Crystal  Symmetry  System  Theory  Remark  Result
hydroxylated m-HfO₂(1̄11) with 2.3 terminal and 2.3 bridging OH groups per nm²  -  band of the Hf-O stretch of OH bonded to two Hf (the lower in wavenumber of 2 such; one mode per cell) at the reacting site after the step O-H* + HfCl4 → O-HfCl3* + HCl, 1.3 nm² surface cell  rev-vdW-DF2  not checked against measurements; the product may have lower forms; less sure, as it couples to atoms that were held  out-of-plane IR intensity per cell 6.0 km/mol
6-layer MoS₂ (AbA/CaC/BcB/CaC/AbA/BcB stacking)  -  bottom-up stacking notation, uppercase anions  rev-vdW-DF2 with spin-orbit coupling  not checked against measurements  calculated band gap 0.9 eV
bare Si(001) slab with the (2×1) reconstruction  -  band of the As-H stretch of AsH2 bonded to Si (the lower in wavenumber of 2 such; one mode per cell) at the reacting site after the step AsH3(g) → AsH2* + H* (at the two atoms of one dimer (bare Si and bare Sn)), 2.4 nm² surface cell  rev-vdW-DF2  the product may have lower forms  ω_harm 1973 cm⁻¹
GaN(101̄0) terminated by one F per top Ga and one H per top N, with 3.0 N/nm² substituted by 3 F apiece  -  reaction N(surface) + 3/2 F2(g) → 3 F(surface) + 1/2 N2(g), 0.99 nm² supercell  rev-vdW-DF2//r2SCAN+rVV10  not checked against measurements; a rebuilt layer, which a real surface needn't reach  cumulative average reaction energy up to this coverage, starting from zero -8.54 eV
gallium zinc oxide (amorphous, 1 Ga per 5 Zn)  -  Ga atom (bonded to 4 O; 2.61 Å from the defect) at an O vacancy (charge +2; the missing O was bonded to 1 Ga and 3 Zn; nearest metals Zn at 2.0 Å, Zn at 2.4 Å, Zn at 2.6 Å, Ga at 2.6 Å and Zn at 3.0 Å)  r²SCAN  such values missed their lab check; a learned potential made the glass  C_Q (e²qQ/h) of ⁷¹Ga 25.4 MHz; electric field gradient asymmetry parameter 0.22
ruthenium monosilicide (RuSi)  Pm3̄m  scandium diffusing by the vacancy mechanism, Ru-site substitutional–vacancy pair, vacancy also on the Ru site  RPBE on r2SCAN geometries  the same calculation in r2SCAN missed its lab check; may not be converged with the cell's size; an upper bound  diffusion activation energy at constant vacancy concentration 2.93 eV
α-alumina  R3̄c  calcium-for-aluminum substitution adjacent to a nitrogen-for-oxygen substitution, charge 0, C1 symmetry, atom: the defect's N, with 1 O, 3 Al and 1 Ca as neighbours  RPBE at r2SCAN's lattice  -  Einstein frequency along the stiffest axis (all other atoms fixed) 762 cm⁻¹
bare (1̄11)-oriented monoclinic ZrO₂ surface  -  one impact of a neutral 25 eV Ar atom, θ = 0° from the surface normal, impact parameter b = 0.79 Å (O, depth 1.2 Å) and 1.61 Å (Zr, depth 1.2 Å), T_slab = 0 K, depth = 0 at the topmost host atom, negative above  r2SCAN molecular dynamics  one trajectory, not a mean  kinetic energy carried by the projectile 1.2 fs into the trajectory 25.03 eV; kinetic energy carried by the projectile 7.1 fs into the trajectory 25.05 eV; kinetic energy carried by the projectile 13 fs into the trajectory 24.89 eV; kinetic energy carried by the projectile 18.9 fs into the trajectory 23.65 eV; kinetic energy carried by the projectile 25 fs into the trajectory 18.08 eV; kinetic energy carried by the projectile 31.7 fs into the trajectory 7.37 eV